First-principles data

Task: estimate the r2SCAN+rVV10 result for P-3m1 La2O2S(01-11) on Fm-3m KCl(100).
Answer: work of separation 0.280 J/m², shortest distance across 2.81 Å and interface dipole 0.608 eV

Q: What does r2SCAN+rVV10 with HSE06 band edges give for GaSe on HfNI?
A: The electron barrier from the lower sheet into the upper is 0.504 eV.

Q: What does HSE06+SOC give for the In$_{0.3125}$Al$_{0.625}$Ga$_{0.0625}$As$_{0.25}$P$_{0.75}$–In$_{0.125}$Al$_{0.1875}$Ga$_{0.6875}$As heterointerface (substrate: GaAs(001))?
A: The electron barrier from the first layer into the second is -0.0586 eV, the hole barrier from the first layer into the second is -0.633 eV, the theoretical first layer's gap is 2.08 eV and the theoretical second layer's gap is 1.38 eV.

Q: What does r2SCAN+rVV10 give for P6/mmm ZrB2(11-20) on Pnma YAlO3(001)?
A: The shortest distance across is 1.52 Å and the interface dipole is 0.822 eV.

Task: estimate the DD-RSH-CAM with spin-orbit coupling result for La$_2$Sn$_2$O$_7$ [P2$_1$/c, no. 14].
Answer: theoretical excess of the least direct gap over the band gap by DD-RSH-CAM 0.00 eV

Task: estimate the r2SCAN+rVV10 result for cubic K$_2$Te(110) covered by cubic Ca(100), fit 3.
Answer: shortest distance across 3.12 Å and interface dipole 0.874 eV

Q: What does r2SCAN+rVV10 with HSE06 band edges give for WS2 on In2Se3-up (remark: this method failed a lab check: barrier for holes)?
A: The hole barrier from the lower sheet into the upper is -0.909 eV.

Q: What does r2SCAN+rVV10 give for orthorhombic Ta$_3$N$_5$(001) covered by orthorhombic Rb$_2$S$_3$(100)?
A: The work of separation is 0.752 J/m², the shortest distance across is 2.48 Å and the interface dipole is 0.600 eV.

Task: estimate the r2SCAN+rVV10 with HSE06 band edges result for rhombohedral Bi(0001) on top of tetragonal LaOF(101) (remark: this method failed a lab check: a barrier's change between two metals on one substrate).
Answer: electron barrier 3.31 eV and hole barrier 3.09 eV

Q: What does r2SCAN+rVV10 with HSE06 band edges give for trigonal CaMg$_2$N$_2$(0001) on cubic AgBr(111)?
A: The valence offset (film less substrate) is 1.12 eV and the conduction offset (film less substrate) is 2.48 eV.

Q: What does r²SCAN give for MoSi [P2$_1$3, no. 198]?
A: The density is 7.19 g/cm³, the energy above competing phases is 107 meV/atom, the cohesive energy is 5.47 eV/atom and the states at Fermi level is 0.61 per eV per atom.

Task: estimate the r2SCAN with HSE06 band edges result for a RhGe/SiGe(001) Schottky contact.
Answer: electron barrier 0.734 eV and hole barrier 0.300 eV

Q: What does r2SCAN+rVV10 give for tetragonal ZnGa$_2$S$_4$(100) covered by cubic Nb(100)?
A: The shortest distance across is 2.39 Å and the interface dipole is -2.15 eV.

Q: What does r2SCAN+rVV10 give for Fm-3m Pd(111) on F-43m BeSe(111)A (remark: this method failed a lab check: work of separation)?
A: The work of separation is 1.53 J/m².

Task: estimate the r²SCAN result for a Ru/AlP(001) Schottky contact.
Answer: interface energy 1.28 J/m²

Q: What does r2SCAN+rVV10 give for tetragonal CaMoO$_4$(101) covered by hexagonal ZnO(10-10)?
A: The work of separation is 1.04 J/m², the shortest distance across is 1.99 Å and the interface dipole is 1.45 eV.